Calculated properties

* added hydrogen atom in amorphous Ta4N5, averaged over the simulated samples: r2SCAN meta-GGA (remark: not checked against measurements; a learned potential made the glass) zero-point correction to the solution energy at the most stable site (from H2 gas) 0.10 eV, zero-point correction to the activation energy of permeation (from H2 gas) 0.05 eV, zero-point correction to the activation energy of diffusion -0.05 eV